At the GGA-PBEsol level, tetragonal NiPtAl2 (I-4m2, no. 119) (same cell size and shape as NiCuAl2) shows a magnetic moment per atom of 0.0 μ_B/atom.

At the WC level, tetragonal SrMo2O4 (I4_1/amd, no. 141) shows a magnetic moment per atom of 0.0 μ_B/atom.

At the mBEEF level, cubic HfTiMn4 (F-43m, no. 216) (remark: doubtful) shows a magnetic moment per atom of 0.6 μ_B/atom.

According to PBEsol+U, Mg2ZnCo2O5 (Imm2) has a magnetic moment per atom of 0.6 μ_B/atom.

At the SOGGA level, orthorhombic FeAs2O (Pmc2_1, no. 26) (ε_[100] = -3.6%, uniaxial) shows a magnetic moment per atom of 0.0 μ_B/atom.

At the TM level, trigonal BaV2F6 (P-31m, no. 162) (remark: not the ground state) shows a magnetic moment per atom of 0.7 μ_B/atom.

According to DFT-LDA, tetragonal MnNi2CuN (P4/mmm, no. 123) (remark: not the ground state) has a magnetic moment per atom of 0.7 μ_B/atom.

At the PBEsol+SOC level, tetragonal Fe5Li (P4/mmm, no. 123) shows a magnetic moment per atom of 2.1 μ_B/atom.

At the GGA-PBEsol level, tetragonal Fe2Co (I4/mmm, no. 139) (under 4 GPa) shows a magnetic moment per atom of 2.3 μ_B/atom.

According to r2SCAN meta-GGA, SmLa2O4Br (P4/mmm) has a magnetic moment per atom of 0.6 μ_B/atom.

At the PBEsol+SOC level, tetragonal iron orthotantalate (I-4m2, no. 119) ((001)-plane biaxial strain: -3.6%) shows a magnetic moment per atom of 0.0 μ_B/atom.

At the DFT-LDA level, trigonal Li3CeBi2 (P-3m1, no. 164) shows a magnetic moment per atom of 0.2 μ_B/atom.